Computed values

PBEsol predicts that tetragonal Cu-Rh-Pt compound CuRh2Pt [I4/mmm, #139] (in the unit cell of IrRh2Pt) has an e-ph resistivity at room temperature (I ∥ ab) of 11.94 micro-ohm cm, a ρph(300 K) along c of 30.44 micro-ohm cm, an e-ph coupling constant of 0.248 and a conduction-electron mean free path at room temperature of 7.988 nm.